DFT results

At the r²SCAN level, a Zn atom (neighbours O at 1.99, 2.00, 2.09, 2.11 and 2.11 Å; nearest metal Zn at 3.01 Å; 6.3 Å from the defect) at an O vacancy (charge +1; the missing O was bonded to 3 In and 1 Ga; nearest metals Ga at 2.2 Å, In at 2.3 Å, In at 2.4 Å, In at 2.8 Å and In at 3.0 Å) in amorphous InGaZnO4 of low density (5.53 g/cm³) (remark: a learned potential made the glass; this form is never the stable one in HSE06) shows a s-projected atomic spin population (PAW sphere) of 0.002 electrons, an on-site p spin magnetisation within the PAW radius of 0.003 electrons and a d-projected spin population within the atomic PAW sphere of 0.010 electrons.
At the binary-encounter-Bethe (BEB) theory on Hartree-Fock orbitals with an ωB97M-V threshold level, gaseous Nb(SH)5 (name: pentakis(sulfanyl)niobium) (remark: not checked against measurements; Hartree-Fock's electronic state may differ from DFT's) shows a Maxwellian-averaged ionization rate coefficient at an electron temperature of 2 eV of 7.8e-16 m³/s, a Maxwellian-averaged ionization rate coefficient at an electron temperature of 3 eV of 6.2e-15 m³/s, a Maxwellian-averaged ionization rate coefficient at an electron temperature of 5 eV of 3.8e-14 m³/s and a Maxwellian-averaged ionization rate coefficient at an electron temperature of 10 eV of 1.8e-13 m³/s.
At the transition-state theory on ωB97M-V//r²SCAN+rVV10 with a CCSD(T) cluster correction level, the etch step (*NH)(*O)2SiF + HF(g) → (*O)2SiF2···*NH2 (HF adding across the Si-N back bond; NH in place of one of the site's O neighbours) on hydroxylated α-cristobalite SiO2(101) surface with a single-silanol density of 4.9 OH/nm² (surface unit cell of 1.63 nm²) (remark: r2SCAN+rVV10 missed its lab check on barriers) shows a log10 of the rate per empty site in s⁻¹ for gas-phase reactant at 1 Torr crossing the barrier at 25 °C of -10.9, a log10 of the rate per empty site in s⁻¹ for gas-phase reactant at 1 Torr crossing the barrier at 250 °C of -5.2, a log10 of the rate per empty site in s⁻¹ for gas-phase reactant at 1 Torr crossing the barrier at 600 °C of -2.2, a log10 of the rate constant (s⁻¹) from the adsorbed state at 25 °C of -6.7, a log10 of the rate constant (s⁻¹) from the adsorbed state at 250 °C of 1.5 and a log10 of the rate constant (s⁻¹) from the adsorbed state at 600 °C of 5.8.
At the rev-vdW-DF2 level, the reaction Sc(C2H5)I2* + H* → ScI2* + C2H6* on the Al/Sc-terminated Al3Sc(111) surface (remark: this method missed its lab check; the saddle is only one stage's, and another may be higher; DFT didn't follow the whole path) shows an activation energy Ea (reference: reactants adsorbed separately) of 0.75 eV.
At the RPBE//rev-vdW-DF2 level, the reaction SiI2N(CH3)2* → SiIN(CH3)2* + I* on Si-terminated C54-TiSi2(111) (remark: not checked against measurements) shows a ΔEr (each adsorbed species calculated separately) of -0.16 eV.
According to ωB97X-D3(BJ), gaseous SiFCl2Br⁺ (doublet, cation of: bromodichlorofluorosilane) has a Hirshfeld charge on Si of 0.51 e, a Hirshfeld charge on F of -0.12 e, a least positive chlorine partial atomic charge (Hirshfeld) of 0.07 e, a most positive chlorine Hirshfeld atomic charge of 0.14 e, a Hirshfeld charge on Br of 0.39 e and a net Hirshfeld spin population at the Si site of 0.01.
According to harmonic transition-state theory on optB88-vdW//rev-vdW-DF2, Si2H6* + Cl* → SiH3SiH2* + HCl* on Mo(110) predosed to 8.9 Cl per nm² (1.12 nm² surface supercell) (remark: the same calculation in rev-vdW-DF2 missed its lab check on clean surfaces' barriers; an adsorbed state may be short-lived; the layer rearranges into a higher form than its reference, and a lower one may exist; only an estimate, as no saddle converged) has a lg(kf/s⁻¹) at 200 °C, site-normalised, unit coverages of -7.0, a lg(kf/s⁻¹) at 300 °C, site-normalised, unit coverages of -3.8, a lg(kf/s⁻¹) at 400 °C, site-normalised, unit coverages of -1.5 and a log₁₀(k_−1/s⁻¹), reverse step, per site with θ = 1 for each reacting adsorbate, T = 300 °C of 2.4.
According to optB88-vdW//rev-vdW-DF2, the surface reaction SiHCl2_ads → SiCl2_ads + H_ads on single-crystal Ir(111) (remark: the same calculation in rev-vdW-DF2 missed its lab check; the saddle is mainly another motion than the bond's breaking) has an activation energy (Ea) relative to the adsorbed reactant state of 0.13 eV.
At the scalar-relativistic PBE0 level, the Fe–Ru pair (neutral atoms, isolated) (state: lowest found, energy reference: free atoms) (remark: not checked against measurements) shows an interaction energy ΔE_int at 0.6 Å of 995.2 eV, an interaction energy ΔE_int at 0.7 Å of 533.9 eV, an interaction energy ΔE_int at 0.8 Å of 298.2 eV, an interaction energy ΔE_int at 0.9 Å of 172.9 eV, an interaction energy ΔE_int at 1 Å of 101.9 eV and an interaction energy ΔE_int at 1.1 Å of 59.79 eV.
At the ωB97M-V//ωB97X-D3(BJ) level, gaseous OsCl (name: osmium monochloride) shows a ΔE_relax (cation, neutral geometry → cation geometry) of -0.01 eV and an E(anion//anion) − E(anion//neutral) of -0.24 eV.
According to r²SCAN+rVV10, TiO2 (rutile phase, 8-f.u. supercell, 3 Ti replaced with Hf) (single quasi-random configuration, unstressed, Imm2 (No. 44), undistorted rutile cell axes, a ≤ b) (remark: not checked against measurements; the cell is polar, so this may be a frozen ferroelectric's response; undoped rutile TiO2 comes out much too soft; includes local shifts around the defects) has an ionic polarisation (point-charge model, formal valences) of 13.6 μC/cm2.
At the PBE0-D3(BJ) level, gaseous W(NtBu)2(OH)2 shows an interatomic distance between the central tungsten atom and the nitrogen atom of the ligand of 1.744 angstrom, an interatomic distance between the central tungsten atom and the oxygen atom of the ligand of 1.907 angstrom, a q_IAO of the central W of 1.65 e and a Bader charge of the central W atom of 2.69 e.
At the r²SCAN level, Ge on Zr's site in monoclinic ZrO2 (P21/c) (net spin 0 μB at charge 0 and 1 μB at charge -1) (remark: one charge is never the lowest (negative U); this method missed its lab check) shows an acceptor level (0/−1) above Ev of 3.24 eV and an acceptor level (0/−1) below Ec of 0.91 eV.
According to optB88-vdW//r²SCAN+rVV10, the reaction Hf(OtBu)4 → C16H35HfO4* + H* (by C-H scission; Hf(OtBu)4 = tetrakis(tert-butoxo)hafnium) at a full inhibitor layer of aniline (bound by aniline → C6H6N* + ½ H2; 5.4 per nm²), less one molecule per cell, on clean Cu(111) (1.48 nm² surface unit cell) (remark: not checked against measurements) has a TS energy relative to separated reactants of 2.16 eV, a reaction barrier from the adsorbed state of 3.33 eV, a shift of the transition-state energy by the inhibitor, inhibited less uninhibited surface, each at its best site of 2.01 eV and a reaction energy before product desorption, relative to the separated reactants of 1.73 eV.
According to B2GP-PLYP-D3(BJ)//ωB97X-D3(BJ), the gas-phase dissociation InMe2(tBu) → InMe(tBu) + CH3 (remark: not checked against measurements) has a D_0 of 2.56 eV.
According to LC-ωPBE, a Si dangling bond (backed by two Si and one Ge, a model of the Pb1 centre) near the interface of SiO2 on biaxially strained Si0.75Ge0.25(001) (in-plane lattice constant of Si) (1.0 Å into the Si0.75Ge0.25 from interface 1, total charge 0, reaction: Si• + HF → Si-F + H) (remark: one path at one site in one model; an end point may not be fully relaxed; the path dips below its start; not checked against measurements) has an energy of reaction (final minus initial state) of 0.57 eV.
At the RPBE on rescaled r²SCAN geometries level, a free-standing 0.76 nm thick (100) film of rhodium (No. 225) (slab of 4 atomic layers, ordered N adlayer (6.9 atoms/nm²) on the top surface, 300 K, transport along [001]) (remark: not checked against measurements) shows a width-normalized ballistic conductance at ΔEF = -0.2 eV of 14.1 G₀/nm, a width-normalized ballistic conductance at ΔEF = -0.1 eV of 15.2 G₀/nm, a width-normalized ballistic conductance at ΔEF = +0.1 eV of 12.4 G₀/nm and a width-normalized ballistic conductance at ΔEF = +0.2 eV of 13.3 G₀/nm.
At the RPBE//r²SCAN+rVV10 level, a rearranged form of amorphous Al2O3 with F, after adsorbing 3.6 HF per nm² (1.11 nm² cell) (remark: a rebuilt layer, which a real surface needn't reach; one patch of a glass that a learned potential made) shows a vacuum level shift relative to the unmodified surface, referenced to the electrostatic potential deep in the slab of -0.12 eV.
At the LDA level, polar orthorhombic (Pca21) ZrO2 with Sc on 3.12% of the cation sites and F on 1.56% of the anion sites (zero external stress, single Zr31ScO63F SQS cell, concerted ferroelectric switching via tetragonal geometry) (remark: the same calculation in r2SCAN+rVV10 missed its lab check; real films switch at far lower fields) shows an intrinsic Ec from the steepest slope of the path (forward) of 11.3 MV/cm and an intrinsic switching field from the maximum slope of the energy path, backward of 10.6 MV/cm.
At the r²SCAN+rVV10 level, HCl on clean Si0.5Ge0.5(100), p(2×2) reconstruction with asymmetric (buckled) dimers (0.82 intact molecules per nm²) (remark: this method missed its lab check; one random arrangement of the alloy; at best metastable, as a reacted form is lower in r2SCAN+rVV10) shows an electronic adsorption energy ΔE_ads, exothermic negative of -0.39 eV.
At the HSE level, a +2 charged peroxide defect (self-trapped holes) in amorphous Ga2O3 (on atoms within a few Å of an O site at the top of the valence band, originally bonded to Ga at 1.76 Å, Ga at 1.83 Å) (remark: a learned potential made the glass; not checked against measurements, and a related check on crystals missed; one site in one model) shows a transition level (+2/0) below Ec of 2.21 eV and a transition level (+2/0) above Ev of 1.22 eV.
According to ωB97X-D3(BJ), gaseous GeMe3(OAc)⁺ (doublet, cation of: (acetato)trimethylgermane) has a Hirshfeld charge on Ge of 0.58 e, a least positive Hirshfeld (stockholder) charge on one coordinated methyl group of 0.07 e, a most positive Hirshfeld charge of an individual coordinated methyl group of 0.22 e, a Hirshfeld charge on the acetato ligand of 0.07 e, a net Hirshfeld spin population at the Ge site of 0.12 and a lowest spin population on any one methyl ligand from Hirshfeld analysis of 0.04.
At the DLPNO-CCSD(T)/CBS//B3LYP-D4 plus ωB97M-V/SMD solvation level, the wet-etch step in which aqueous F⁻ breaks the Ge-Si bond of the SiGe cluster model Ge(SiH3)(OH)2-SiH3 (associative attack at 1 molar etchant, with 2 more water molecules included explicitly) (remark: this method missed its lab check; ωB97M-V's barriers for Ge and SiGe are far above those from measured etch rates) shows a Gibbs free energy of activation ΔG‡ at 25 °C for the greatest climb from the reactants or any previously reached minimum of 115.0 kJ mol⁻¹ and a decadic logarithm of the Eyring–Polanyi rate per bond in s⁻¹ at 25 °C with etchant at 1 mol dm⁻³ of -7.4.
At the optB88-vdW//rev-vdW-DF2 level, WOBr2(ads) → WBr2(ads) + O(ads) on the W(110) surface (remark: the same calculation in rev-vdW-DF2 missed its lab check) shows an activation energy (Ea) relative to the adsorbed reactant state of 0.31 eV.